Task: estimate the HISS result for an orthorhombic GaS$_{8}$Ti$_{2}$V$_{2}$(110) slab (space group Imm2, No. 44) (14.5 Å film).
Answer: ionization energy 6.3 eV

Q: What does r²SCAN+SOC give for a rhombohedral ordered Ga$_{1.5}$Al$_{0.5}$NP(11$\bar{2}$0) slab (space group R3m, No. 160) (3.5 Å film)?
A: The ionization energy is 6.0 eV.

Task: estimate the DFT-LDA result for the (11-20) surface of RbGeVCl6 (space group P312) (13.0 Å film).
Answer: ionization energy 4.9 eV

Q: What does HSE06@PBE give for a rhombohedral ClCsO$_{3}$(11$\bar{2}$0) slab (space group R3m, No. 160) (6.3 Å film)?
A: The ionization energy is 7.3 eV.

Task: estimate the r²SCAN+rVV10 result for a sheet of NaTaOCl4 (space group C2/m) (2 layers) (remark: doubtful: the cells may differ in a second way, such as a distortion that only some of them made, so their differences needn't come from the stated change).
Answer: ionization energy 8.3 eV

Task: estimate the HISS+SOC result for an orthorhombic Cs$_{2}$SbTl(100) slab (space group Imm2, No. 44) (9.2 Å film).
Answer: ionization energy 2.1 eV

Task: estimate the WC result for a trigonal BaGaHSn(11$\bar{2}$0) slab (space group P3m1, No. 156) (11.3 Å film).
Answer: ionization energy 3.7 eV

Task: estimate the GGA-PBEsol result for a NiAs-type baria(11$\bar{2}$0) slab (space group P6$_{3}$/mmc, No. 194) (15.0 Å film).
Answer: ionization energy 2.1 eV
In the lab, BaO (Fm-3m) shows an ionisation energy of 5 eV (photoemission threshold).

Q: What does DFT-LDA give for the (10$\bar{1}$0) face of rhombohedral LiInSe$_{2}$ (LISe) (space group R$\bar{3}$m, No. 166) (6.7 Å film)?
A: The ionization energy is 5.9 eV.

Q: What does r²SCAN+D3(BJ) give for a sheet of Hf4SSe6Te (space group Cm) (2 layers)?
A: The ionization energy is 5.5 eV.

Q: What does WC give for a monoclinic ordered PbS$_{0.25}$Se$_{0.75}$(001) slab (space group P2$_{1}$/m, No. 11) (12.1 Å film)?
A: The ionization energy is 4.5 eV.

Task: estimate the HISS result for an orthorhombic AuCs$_{3}$Ge$_{4}$(100) slab (space group Pmmn, No. 59) (10.7 Å film).
Answer: ionization energy 2.7 eV

Q: What does r²SCAN+rVV10 give for a freestanding sheet of rhombohedral BiCuSeTe (space group R$\bar{3}$m, No. 166) (1 layer)?
A: The ionization energy is 5.2 eV.

Q: What does HSE06 hybrid DFT give for a monoclinic Ag$_{2}$O$_{6}$TeZn$_{2}$(010) slab (space group C2/m, No. 12) (9.2 Å film)?
A: The ionization energy is 5.9 eV.

Q: What does TM give for the (001) face of triclinic ZnTiO$_{3}$ (zinc metatitanate) (space group P$\bar{1}$, No. 2) (10.0 Å film)?
A: The ionization energy is 7.3 eV.

Task: estimate the N12-SX result for the (110) face of cubic RaO (radium oxide) (space group Fm$\bar{3}$m, No. 225) (22.1 Å film).
Answer: ionization energy 2.9 eV

Task: estimate the GGA-PBEsol result for a (100) slab of CaCl$_{4}$CsRb (about 8 Å thick, with Sr for the outermost Ca).
Answer: ionization energy 6.1 eV

Q: What does MGGAC give for a monoclinic AsGa$_{3}$NSb(010) slab (space group Cm, No. 8) (7.6 Å film)?
A: The ionization energy is 5.5 eV.

Q: What does r2SCAN meta-GGA give for the (110) face of InP (indium monophosphide) (6.2 Å film)?
A: The ionization energy is 5.4 eV.
As measured, the (110) surface of InP (F-43m) has an ionisation energy of 5.77 eV (single crystal, (110) face, 1x1 surface).

Q: What does r2SCAN meta-GGA give for a trigonal CaCl$_{6}$SbTl(11$\bar{2}$0) slab (space group P312, No. 149) (3.5 Å film)?
A: The ionization energy is 6.9 eV.

Task: estimate the optB86b-vdW result for a sheet of Mg2SeI2 (space group P-3m1) (2 layers).
Answer: ionization energy 6.2 eV

Task: estimate the GGA-PBEsol result for the (11-20) surface of NaPrS2 (space group R-3m) (4.1 Å film).
Answer: ionization energy 3.6 eV

Q: What does r2SCAN meta-GGA give for a monoclinic F$_{4}$FeMg(001) slab (space group C2/c, No. 15) (5.3 Å film)?
A: The ionization energy is 4.4 eV.

Task: estimate the HSE06 hybrid DFT result for the (110) surface of Fr2RbLuF6 (space group Fm-3m) (13.6 Å film).
Answer: ionization energy 8.4 eV

Task: estimate the SCAN+rVV10 result for the (10$\bar{1}$0) face of trigonal KCrS$_{2}$ (potassium chromium disulfide) (space group P$\bar{3}$m1, No. 164) (9.3 Å film).
Answer: ionization energy 4.6 eV

Task: estimate the r2SCAN meta-GGA result for a freestanding sheet of monoclinic Mo$_{3}$S$_{10}$Ti$_{2}$ (space group Cm, No. 8) (1 layer).
Answer: ionization energy 6.3 eV

Task: estimate the r2SCAN meta-GGA result for a monoclinic Ca$_{2}$HfO$_{6}$Pb(010) slab (space group P2$_{1}$/c, No. 14) (11.6 Å film).
Answer: ionization energy 6.5 eV

Task: estimate the SG4 result for a hexagonal ordered BaAgAs$_{0.5}$Sb$_{0.5}$(11$\bar{2}$0) slab (space group P$\bar{6}$m2, No. 187) (7.0 Å film).
Answer: ionization energy 3.5 eV

Q: What does HISS+SOC give for the (110) surface of Ba2Bi2S5 (space group C2/m) (9.7 Å film)?
A: The ionization energy is 4.4 eV.

Task: estimate the MS1 result for the (11$\bar{2}$0) face of rhombohedral CaZrO$_{3}$ (calcium zirconium trioxide) (space group R3c, No. 161) (11.3 Å film).
Answer: ionization energy 6.0 eV

Task: estimate the HSE06 hybrid DFT result for a monoclinic FHfS$_{2}$Tl(010) slab (space group P2$_{1}$/m, No. 11) (7.3 Å film).
Answer: ionization energy 6.4 eV

Q: What does GGA-PBEsol give for an orthorhombic PbTe$_{2}$(010) slab (space group Pnnm, No. 58) (11.8 Å film)?
A: The ionization energy is 4.2 eV.